DFT results

Crystal	System	Functional	Remark	Infrared intensity I_⊥ (per cell, field perpendicular to the surface plane) [km/mol]
clean Si(001)-2×1	band of the bend of SiH bonded to C and two Si (mixed with the C-Si stretch of SiH3 bonded to C; skeletal bend at C bonded to four Si; the higher in wavenumber of 2 such; one mode per cell) at the reacting site after the step SiH4(g) → SiH3* + H* (at the two atoms of one dimer (bare Si and bare C)), 2.4 nm² cell	r2SCAN+rVV10	not checked against measurements; this method's intensities are noisy on Si and Ge, and weak ones by twofold or more; the structure has an imaginary mode, so may not be a minimum; the product may have lower forms	25
a-SiO₂ (4.1 OH/nm²)	band of the Si-O stretch of OH bonded to Si (mixed with the motion of the slab's own bonds; the lower in wavenumber of 2 such; one mode per cell) at the reacting site before the step O-H* + O-SiMe2(NMe2)* → (O)2SiMe2* + HNMe2 (earlier: SiMe2(NMe2)2 binds at O-H and loses NMe2 as HNMe2), 1.5 nm² surface cell	DFT (PBEsol)	not checked against measurements; one small patch, and a learned potential made the glass	5.5